Computed values

crystal & symmetry & case & functional & remark & result \\
\hline
hydrogen-free silicon oxycarbide glass with 9 atomic percent carbon (simulated as Si42C10O64) & - & one H2 molecule, at one cell's lowest site, centred 3 Å from the nearest atom of the undisturbed glass, closest contacts H to O 2.71 Å and H to O 2.94 Å & r2SCAN on r2SCAN+rVV10 geometries & not checked against measurements; the glass is a bond-switching model & solution energy E_sol (gas-phase reference, negative = bound) -0.05 eV \\
TiTaN2 & I41/amd & Co on N's site, an ordered alloy & PBEsol on r2SCAN geometries & not checked against measurements & heat of solution of cobalt (references: bulk Co, N2) 4.78 eV \\
Cd interstitial in hydrogenated amorphous silicon nitride (a-SiN:H, 20 at.% H) & - & charge +2, Fermi level at mid-gap, mean over cells' lowest sites & DFT (r2SCAN) & not checked against measurements; the glass is a bond-switching model & insertion energy relative to bulk Cd 2.61 eV; E_sol vs. isolated Cd atom 1.54 eV \\
amorphous SiN:H containing 20 at.% hydrogen (modeled as Si44N62H26) & - & one H2 molecule, at one cell's lowest site, centred 2.17 Å from the nearest atom of the undisturbed glass, closest contact H to H 2.12 Å & PBE0-D3(BJ) on r2SCAN+rVV10 geometries & not checked against measurements; the glass is a bond-switching model & solution energy E_sol (gas-phase reference, negative = bound) -0.12 eV \\
NiSi & Pnma, orthorhombic & F at an interstitial site, most stable site, F taken from F2 gas & PBEsol on rescaled r2SCAN geometries & not checked against measurements & E_sol (no ZPE) 0.85 eV; solution energy including r2SCAN zero-point energy 0.89 eV \\
TiC & Fm-3m, cubic & Au incorporated on the Ti sublattice, rich limits set by the pure elements or spontaneous vacancies, ignoring other compounds & DFT (r2SCAN) & not checked against measurements & dissolution energy of Au from bulk Au (Ti-rich) 5.93 eV; dissolution energy of Au from bulk Au (C-rich) 5.13 eV \\
TiAlN2 & I41/amd & Ru on Al's site, an ordered alloy & PBEsol on r2SCAN geometries & not checked against measurements & Ru impurity formation energy, referenced to bulk Ru and bulk Al 3.09 eV \\
amorphous Al2O3 & - & one H2O molecule, at one cell's lowest site, centred 2 Å from the nearest atom of the undisturbed glass, closest contact H to O 1.42 Å & PBE0-D3(BJ) on r2SCAN+rVV10 geometries & not checked against measurements; a learned potential made the glass; for the intact gas, which may also react with the glass & solution energy E_sol (gas-phase reference, negative = bound) -0.91 eV \\